Computed values

r2SCAN+U gives orthorhombic La₂CuO₄ a spin-spiral energy gain over the lowest collinear state of 0.0 meV per magnetic atom, a canting angle from collinear alignment of the spin spiral's closest spins that rotate relative to each other of 0.00 deg and a twist rate of the spin spiral of 0 ° per nm.

r2SCAN gives In9B [P-31m] a net spin moment of 0.00 μB/atom.

r2SCAN+U predicts that Al₂Mo₄O₉ [P3̄] has a net spin moment of 0.00 μB/atom.

r2SCAN predicts that Nb2N3 [Pnma] has a D_calc of 7.57 g/cm³, an energy relative to the most stable decomposition products of 13 meV/atom, an energy of cohesion of 6.57 eV atom⁻¹ and a density of states at the Fermi energy of 0.24 per eV per atom.

r2SCAN gives Li₂BiIO₅ [P4mm] a net spin moment of 0.00 μB/atom.

r2SCAN gives GaRuNbO₆ [P2₁] a net spin moment of 0.00 μB/atom.

r2SCAN+U gives CuO₂ [C2/c] an incompressibility of 125 GPa.

r2SCAN+U predicts that Li₉Fe₆Cr(PO₄)₈ [Pm] (remark: the magnetic order is undecided) has a net spin moment of 0.05 μB/atom.

r2SCAN+U gives Mn₃GaO₆ [Ia3̄] a ΔEf of -2.06 eV atom⁻¹.

r2SCAN predicts that B₆Sb [R3̄m] has a volume of 10.3 A^3/atom.

DFT (r2SCAN) gives V2SiO4 [Fd-3m] (start: r²SCAN) an energy gap Eg of the r²SCAN calculation used as input to G₀W₀ of 1.56 eV.

r2SCAN predicts that Pt₄Si [Cmmm] has a D_calc of 17.46 g/cm³, an energy relative to the most stable decomposition products of 12 meV/atom, an energy of cohesion of 5.95 eV atom⁻¹ and a density of states at the Fermi energy of 0.72 per eV per atom.